First-principles data

Calculations on the (Te<sub>Si</sub>–Sn<sub>Si</sub>) defect complex in diamond cubic Si (charge +2, atom: Sn with 3 Si at 2.52 Å and 1 Te at 2.83 Å, part of the defect) with HSE06 ΔSCF on r2SCAN geometries (remark: such values missed their lab check, which had only other elements; one k-point can split like atoms by about 0.3 eV) yield a Sn 3d binding energy minus that of tin substituting for silicon in charge state 0 of 1.24 eV.
Calculations on Rh<sub>Ga</sub> in hexagonal GaN (spin magnetic moments of 1 and 2 μB in charge states +1 and 0, respectively) with DD-r2SCAN (remark: such values missed their lab check) yield a FWHM at 0 K of the luminescence from electron capture by a centre of charge +1 of 0.45 eV and a 0 K emission peak width (FWHM) for capture of a VBM hole by the 0 charge state of 0.41 eV.
Calculations on an isolated AlN(0001) slab of 4 cation planes built from the P6_3mc wurtzite phase (2×2 periodicity, ion pairs adsorbed at 3 per 33 Å², OH⁻ on the positive side and H⁺ on the negative side) with LDA on r2SCAN+rVV10 geometries (remark: not checked against measurements; rough, as the bare film leaves this phase) yield an energy of reaction of the pristine film with H<sub>2</sub>O, per charge pair formed on its faces (negative if exothermic) of -3.460 eV.
With r2SCAN on r2SCAN+rVV10 geometries, we obtain for a freestanding HfO<sub>2</sub> membrane with (111) faces and 5 cation layers, derived from the polar oIII polymorph (Pca2_1) (polar axis ∥ c, biaxial strain ε = -3%, 1 × (OH⁻ on the +P face, H⁺ on the −P face) added per 42 Å² surface cell) (remark: not checked against measurements) a surface energy σ (mean of both faces, relative to the equally strained crystal and free H2O at 0 K) of 0.85 J m⁻², an energy relative to the bulk monoclinic (P21/c) phase without strain and free H2O at 0 K of 386.9 meV per cation and an energy of the corresponding bulk at the same strain with respect to unstrained monoclinic (P21/c) bulk of 161.7 meV per cation.